Computed values

crystal	system	method	remark	initial-state Ga 1s binding-energy shift (relative to its element's mean in the defect-free film) [eV]	initial-state Ga 1s binding-energy shift (relative to the same atom without the defect) [eV]
amorphous phase of In-Ga-Zn-O with 4:2:3 cation stoichiometry	Ga atom (bonded to 4 O; 3.16 Å from the defect) at interstitial H (charge +1; as a hydroxyl; nearest metals In at 2.7 Å, Ga at 2.7 Å, In at 2.8 Å, In at 2.8 Å and Ga at 3.2 Å)	DFT-r2SCAN	not checked against measurements; a learned potential made the glass; without the cell's charged background, about 0.2 eV higher per unit of positive charge; with the core hole its sign may differ	0.08	0.03